Simulation summary

Compound  Case  Functional  Remark  log₁₀ of the net reaction rate per surface site (s⁻¹) at 150 °C, side reactions ignored  log₁₀ of the net reaction rate per surface site (s⁻¹) at 250 °C, side reactions ignored  log₁₀ of the net reaction rate per surface site (s⁻¹) at 350 °C, side reactions ignored  log₁₀ of the net reaction rate per surface site (s⁻¹) at 450 °C, side reactions ignored
amorphous SiO2 with a methylated surface, used as a model of SiOCH, having 2.8 Si-CH3 and 1.4 OH per square nanometer  reaction OH* + FC6H4NH2 → C6H5FN* + H2O, 1.45 nm² periodic slab, gas held at 10 Pa  transition-state theory on rev-vdW-DF2//r2SCAN+rVV10  this method missed its lab check on sticking probabilities; one patch of a glass that a learned potential made; the slab may have a lower form; with estimated vibrations  -12.2  -10.2  -8.8  -7.8